Task: estimate the r2SCAN result for the 11 non-hydroxyl O atoms (those within 4 Å of the defect) at interstitial H (charge -1; as a hydroxyl; nearest metals In at 2.5 Å, Ga at 2.6 Å, Ga at 2.7 Å, In at 2.8 Å and Ga at 2.9 Å) in amorphous form of InGaZnO₄ (remark: not checked against measurements; a learned potential made the glass; metals trap two of the electrons, and in HSE06 such forms are almost never as stable as charge +1; without the cell's charged background, about 0.2 eV higher per unit of positive charge).
Answer: mean initial-state ΔEB(O 1s) relative to the same atoms with no defect 0.02 eV

Q: What does HSE06 ΔSCF on r2SCAN+rVV10 geometries give for a C atom (bonded to H and 2 C; C-C 1.34 to 1.50 Å; one of 2 alike) of gaseous 1,3-cyclohexadiene (chd) (isolated molecule)?
A: The C 1s binding energy (referenced to the vacuum level, calibrated to one measured line) is 289.99 eV and the ΔEB(C 1s) relative to C bound to 4 H in CH₄(g) is -0.85 eV.

Task: estimate the PBEsol ΔSCF on r2SCAN geometries result for a W atom (bonded to 3 O at 1.98 to 2.39 Å and 7 W at 2.75 to 3.31 Å; in the electrode's outer plane that the polarization points away from) in a stack of o-phase Hf₀.₅Zr₀.₅O₂ with W(001) top and bottom electrodes and 6.0 added O per nm² (remark: atoms' shifts narrowly missed their lab check; one small model of the interface; the stack has a lower, rebuilt form).
Answer: W 4f7/2 core-level binding energy referenced to EF and calibrated against one experimental peak 31.92 eV, XPS binding-energy shift of W 4f referenced to the average line in the electrode's interior 0.87 eV, initial-state shift ΔEB of the W 4f level relative to its mean in the interior of the electrode 1.04 eV and W 4f final-state shift (screening part only) relative to the electrode-interior mean -0.17 eV

Task: estimate the B2GP-PLYP-D3(BJ)//ωB97X-D3(BJ) result for the gas-phase dissociative ionization e⁻ + InMeF → InMe⁺ + F + 2 e⁻ (remark: not checked against measurements).
Answer: Eth (thermochemical, 0 K) 10.92 eV

Task: estimate the harmonic transition-state theory on optB88-vdW//rev-vdW-DF2 result for RhH(CO)₃* → Rh(CO)₃* + H* on Rh(111) (remark: the same calculation in rev-vdW-DF2 missed its lab check on barriers).
Answer: log10 kf(200 °C) in s⁻¹ 10.8, log10 kf(300 °C) in s⁻¹ 11.2, log10 kf(400 °C) in s⁻¹ 11.4 and log₁₀(k_−1/s⁻¹), reverse step, per site with θ = 1 for each reacting adsorbate, T = 300 °C 9.0

Q: What does r2SCAN-D4//PBE0-D3(BJ) give for the gas-phase reaction BMe2I → BMe2 + I (remark: not checked against measurements)?
A: The bond dissociation enthalpy (BDE) at 298 K is 342.6 kJ/mol.

Task: estimate the DD-RSH-CAM result for substitutional tungsten on the lanthanum site (W_La) in A-type lanthana (remark: spin-orbit coupling matters here, and is left out; less sure for a partly filled d or f shell; r2SCAN misplaces the host's 4f levels; the host's gap may be too wide).
Answer: (3+/2+) thermodynamic transition level above the valence band edge 3.94 eV, (3+/2+) thermodynamic transition level below the conduction band edge 2.35 eV, (2+/0) thermodynamic transition level above the valence band edge 4.36 eV, (2+/0) thermodynamic transition level below the conduction band edge 1.92 eV, (0/-) thermodynamic transition level above the valence band edge 4.96 eV and (0/-) thermodynamic transition level below the conduction band edge 1.32 eV

Task: estimate the HSE06 result for the nickel interstitial (Niᵢ) in diamond-cubic germanium (space group Fd3̄m, cubic) (charge-neutral) (remark: rough, as an atom is too loosely held to be harmonic).
Answer: stretching force constant between nickel and each of its 6 nearest germanium atoms 3.1 eV/Å²

Task: estimate the rev-vdW-DF2//r2SCAN+rVV10 result for the reaction [C2H3O2]* + MoCl5 → Cl* + [C2H3O2]MoCl4* at a full inhibitor layer of acetic acid (bound by AcOH + OH* → C2H3O2* + H2O; 4.5 per nm²) on hydroxylated m-ZrO₂(1̄11) surface (4.5 bridging OH/nm²) (A = 1.33 nm² per cell) (remark: not checked against measurements; in the adsorbed product the ligand only bridges to the surface; other bonds change too).
Answer: reaction energy from the separated reactants to the adsorbed products -0.69 eV

Q: What does RPBE-D3//r2SCAN+rVV10 give for HNMe2 adsorbed on bare rutile SnO2(110) (molecular adsorbate, areal density 0.78 nm⁻²) (remark: depends on the slab's thickness)?
A: The E_slab+ads − E_slab − E_ads,free is -1.95 eV.

Q: What does r2SCAN+rVV10 give for AlMe2Cl adsorbed on α-cristobalite SiO2(101) with 4.9 single silanols per nm² (molecular adsorbate, areal density 0.61 nm⁻²)?
A: The surface deformation energy is 0.44 eV, the ΔE_def of the adsorbate is 0.36 eV, the interaction energy (E_int) of the distorted fragments, adsorbate and surface is -2.25 eV and the nonlocal dispersion contribution to the adsorption energy is -0.25 eV.

Q: What does HSE06 give for a Si vacancy near the interface of SiO2 on 4H-SiC(11-20) (at a depth of 5.3 Å in the 4H-SiC from interface 2, site bound to 4 C) (remark: one site in one model)?
A: The net spin moment of the cell at charge -2 is 2 μ_B, the shortest C···C separation across the vacancy, charge state -2 is 3.29 Å and the largest Hirshfeld atomic magnetic moment, on C, in charge state -2 is 0.54 μ_B.

Q: What does ωB97M-V/SMD//B3LYP-D4 give for the first transition state in the aqueous cleavage of the Ge-O bond of Ge(OH)F2-OGe(OH)3 (a cluster model of GeO2) by water (3 further explicit waters, in pure water, associative path; at this point: Ge-O forms)?
A: The Ge-O Wiberg bond order (bond to the leaving group) is 0.81, the IAO atomic charge at the Ge centre is 1.90 e, the IAO partial charge of the leaving oxygen atom is -0.93 e and the Ge-O WBO (bond being formed) is 0.05.

Task: estimate the ωB97M(2)//PBE0-D3(BJ) result for the gas-phase reaction Zr(NMe2)3(NEt2) → ZrH(NMe2)3 + EtN=CHMe (remark: not checked against measurements).
Answer: 298 K reaction enthalpy 172.4 kJ/mol

Q: What does ωB97M-V/SMD//B3LYP-D4 give for the oxidative attack of H₂O₂ on the Si–Si bond of SiH₂(OH)–SiH₂OH (a cluster representing silicon) in water (1 M etchant, +3 explicit H2O, multi-step oxidation) (remark: this method missed its lab check; in ωB97M-V/SMD it lies below a neighboring minimum, so is no barrier from that side)?
A: The first transition-state Gibbs energy referenced to infinitely separated reactants (silicon–oxygen bond formation and 3 hydrogen transfers, 25 °C) is 81.7 kJ/mol and the free energy of the second transition state (2 hydrogen transfers) with respect to the isolated reactants at 25 °C is 82.4 kJ/mol.

Q: What does rev-vdW-DF2 give for CuCl* on Al-terminated θ-CuAl₂(001) with 8.2 Cl* per nm² already present (in-plane cell area 1.46 nm²) (remark: this method missed its lab check on clean surfaces; the surface itself rearranges; an adsorbed state may be short-lived; it may split as it lands)?
A: The chemisorption or physisorption energy (negative if bound) is -1.84 eV and the adsorption energy penalty vs. the clean surface (positive = weaker binding) is 1.49 eV.

Task: estimate the rev-vdW-DF2//r2SCAN+rVV10 result for the reaction HfCl4 → HfCl3* + Cl* at a full inhibitor layer of ethanol (bound by EtOH → C2H5O* + ½ H2; 5.9 per nm²), less one molecule per cell, on bare Mo(110) (1.54 nm² cell) (remark: not checked against measurements; from a constrained structure, not a true saddle; the inhibitors move aside, over an unknown barrier; the reference layer relaxed to a lower form; the top may be a constrained point on the way into the layer).
Answer: ETS relative to the separated reactants 0.35 eV and inhibitor-induced shift in transition-state energy (inhibited minus uninhibited surface, each at its best site) 3.19 eV

Task: estimate the B3LYP-D4/C-PCM result for the acid hydrolysis of the P–F bond in [PH(O)₂–F]⁻ by H₃O⁺ in aqueous solution (3 added explicit waters, c(etchant) = 1 mol/L, along the associative path) (remark: this method missed its lab check; probably too high, as the hydronium must stay beside the bond).
Answer: Gibbs free energy at 25 °C of the upper point relative to the lower point (points taken from the ωB97M-V barrier) 100.7 kJ/mol

Q: What does PBEsol ΔSCF on r2SCAN+rVV10 geometries give for a Mo atom (in HMoO3; bonded to 3 O, and to 2 O of the surface) of the adsorbed product of the step O-MoO2Cl* + H2O → O-MoO2(OH)* + HCl (earlier: MoO2Cl2 binds at O-H and loses Cl as HCl) on hydroxylated monoclinic HfO₂(1̄11) surface (2.3 terminal OH/nm², 2.3 bridging OH/nm²) (adsorption density 0.76 nm⁻²) (remark: its lab check passed, but had no case like this; its calibration, in a metal, may not carry over; the product may have lower forms; less sure, as electrons probably drifted into a level that the hole pulls down; functionals disagree widely; less sure for a transition metal in a compound)?
A: The molybdenum 3d5/2 ionisation energy referred to the adsorbate-free surface's vacuum level after calibration against a single measured line is 237.39 eV.

Task: estimate the r2SCAN+rVV10 result for polar orthorhombic (Pca21) ZrO2 with Sr on 3.12% of the cation sites and compensating vacancies on 1.56% of the O sites (stress-free, one quasi-random Zr31SrO63 cell, uniform polarization reversal with oxygen crossing the cation planes, through Pbcm).
Answer: volume per cation site (TS) 33.37 Å3 and calculated band-gap energy (at the transition state) 3.75 eV

Task: estimate the ωB97M-V//ωB97X-D3(BJ) result for the gas-phase dissociation MoOCl(OtBu)⁻ → MoO(OtBu) + Cl⁻ (remark: not checked against measurements).
Answer: dissociation energy D_0 2.39 eV

Task: estimate the r2SCAN result for a regular O atom near the interface of amorphous Al2O3 on ZnO(11-20) (1.3 Å into the amorphous Al2O3 from interface 2, total charge +1, reaction: O-H → H on another O, sought towards the channel's middle) (remark: one path at one site in one model; the reactants have a lower arrangement; only H's modes are counted; not checked against measurements).
Answer: zero-point energy correction to the forward activation energy, with hydrogen -0.125 eV, zero-point energy of the transition state minus that of the reactant state, with deuterium -0.089 eV, ZPVE correction to the reverse reaction barrier with H -0.142 eV, zero-point vibrational energy correction to the reverse activation barrier, deuterium isotope -0.100 eV, zero-point energy contribution to ΔE of reaction, with hydrogen 0.017 eV and zero-point energy correction to the reaction energy, with deuterium 0.012 eV

Task: estimate the ωB97M-V without VV10//ωB97X-D3(BJ) result for gaseous WClBr (name: bromochlorotungsten) (remark: a ground state's spin is unsure).
Answer: total dipole moment 1.56 D

Task: estimate the HSE06 on r2SCAN geometries result for an O atom (bonded to 1 In, 2 Ga and 1 Zn at 1.88 to 2.30 Å) in amorphous indium gallium zinc oxide with an atomic ratio of In:Ga:Zn = 2:2:1 (pristine, quenched model 6) (remark: such values missed their lab check; a learned potential made the glass).
Answer: ¹⁷O quadrupole coupling C_Q (eQV_zz/h) 4.77 MHz